DFT results

formula & space group & theory & result \\
\hline
CsPdAgAs2 & P21/m & r2SCAN meta-GGA & volume 29.6 Å³ per atom \\
NaVN2 & P4/nmm & r2SCAN meta-GGA & calculated least direct gap 0.07 eV \\